First-principles data

Within ωB97X-D3(BJ), gaseous Te(SiH3)⁺ (triplet, cation of: (silyl)tellurium) is found to have a Te–Si distance of 2.563 Å.
gaseous Te(SiMe3) (name: (trimethylsilyl)tellurium) was studied in ωB97X-D3(BJ), where its Te–Si distance equals 2.483 Å.
gaseous Te(SiH3)2 (name: bis(silyl)tellurium) was studied in ωB97X-D3(BJ), where its distance from the tellurium centre to a ligand silicon atom equals 2.465 Å and its θ_Si-Te-Si equals 89 degrees.